{"compound": "FeN2 (iron dinitride)", "space_group": "Pnnm", "system": "(0 1 0) facet, 6.8 Å thick layer", "method": "TM", "work function [eV]": 4.02}
{"compound": "CaCu4Zn4", "space_group": "I4/m", "system": "(1 0 1) facet, 7.6 Å thick layer", "method": "vdW-DF-cx", "remark": "doubtful: it includes the strain energy of another functional's geometry", "surface energy [J/m²]": 1.59}
{"compound": "monoclinic lanthanum tantalate", "space_group": "P21/c", "system": "Si replacing O (SiO) (site 4 of 4), substituted fraction x = 1/16", "method": "HSE06", "substitution energy [eV]": 7.88}
{"compound": "2H-ScCuO2", "space_group": "P63/mmc", "system": "Mo replacing Sc (MoSc), substituted fraction x = 1/8", "expt.": "undoped ScCuO2 (phase not stated): optical gap 3.3 eV", "method": "r2SCAN+rVV10", "theoretical widest gap near the Fermi level [eV]": 1.560, "theoretical gap between filled and empty levels [eV]": 1.560}
{"compound": "Rh3Ni", "space_group": "Pm-3m", "method": "PET-OMat-S (machine-learned potential)", "lowest optical phonon at the zone centre (negative if imaginary) [cm⁻¹]": 149.8}
{"compound": "Nb8Mo", "space_group": "I4/mmm", "system": "(1 0 0) facet, 9.8 Å thick layer", "method": "BEEF-vdW", "remark": "doubtful: it includes the strain energy of another functional's geometry", "surface energy [J/m²]": 2.52}
{"compound": "Zr2TaGe2", "space_group": "P4/mbm", "system": "(1 0 0) facet, 10.4 Å thick layer", "method": "HSE06", "density of states within about 0.2 eV of the Fermi level [states/eV per atom]": 0.567}
{"compound": "MgIn5Se8", "space_group": "I-4m2", "system": "neutral Se vacancy defect (VSe) (next to 3 In and 1 Mg), 28-site supercell, all Δμ = 0 relative to the elemental phases", "method": "OFR2", "remark": "doubtful: it includes the strain energy of another functional's geometry", "defect formation energy [eV]": 2.81}
{"compound": "chalcopyrite ZnGeP2", "space_group": "I-42d", "expt.": "formation enthalpy -96.7 kJ/mol", "method": "HSE06", "energy of formation [eV per atom]": -0.28}
{"compound": "Cd3Zn2S5", "system": "(100) surface slab, ≈8-Å-thick layer, film plane {110} in the underlying cubic frame, outermost S exchanged for Se", "method": "HSE06", "ionization potential [eV]": 6.29}
{"compound": "Cu3Ag3Sn2Sb2", "space_group": "Pm", "method": "PBEsol", "density [g/cm³]": 8.726, "mean distance to the nearest neighbour [Å]": 2.661, "lattice constant a [Å]": 5.382, "lattice constant b [Å]": 4.240, "β of the conventional cell [°]": 99.02, "mean distance from Ag to its 10 nearest neighbours [Å]": 2.870}
{"compound": "Ru4IrNiAl4", "space_group": "P4mm", "system": "neutral Ru vacancy defect (VRu) (site 1 of 4), 40-atom supercell", "method": "PBEsol", "density of states within about 0.4 eV of the Fermi level [states/eV per atom]": 0.810}
{"compound": "CaAu6Zn6", "space_group": "P6/mmm", "system": "neutral Zn-on-Au antisite defect (ZnAu) (14-fold site), 39-site supercell, all Δμ = 0 relative to the elemental phases", "method": "PBEsol", "defect formation energy [eV]": 0.38}
{"compound": "tetragonal perovskite lead titanate", "expt.": "a = 3.902, c = 4.147 Å (tetragonal)", "method": "r2SCAN", "lattice constant a [Å]": 3.868, "lattice constant c [Å]": 4.358}
{"compound": "Fe3Al2", "space_group": "Fdd2", "system": "(0 1 0) facet, 9.2 Å thick layer", "method": "HSE06", "net moment [μB per atom]": 1.61}
{"compound": "Pt3Ag", "space_group": "C2/m", "system": "neutral Pt-on-Ag antisite defect (PtAg), 36-atom supercell", "method": "HSE06", "density of states within about 0.4 eV of the Fermi level [states/eV per atom]": 0.754}